First-principles data

## Ni1 W3 (Pm3̄m)
optB88-vdW results
electronic density of states near the Fermi level (within about 0.2 eV): 0.800 states/eV per atom
avg. Fermi velocity vF: 4.985 10⁵ m/s